Q: What does DFT (r2SCAN) give for Pb2ZrTiO6 [Cm]?
A: The largest ωLO among the polar modes is 722 cm⁻¹.

Task: estimate the r2SCAN and r2SCAN+rVV10 result for SrCaS2 [P4/nmm].
Answer: largest ωLO among the polar modes 344 cm⁻¹

Q: What does r2SCAN+U and HSE06 give for MnCrF5 [C2/c]?
A: The largest ωLO among the polar modes is 707 cm⁻¹.

Task: estimate the r2SCAN+rVV10 and HSE06 result for Ba3GdInS6 [R-3c, #167].
Answer: largest ωLO among the polar modes 306 cm⁻¹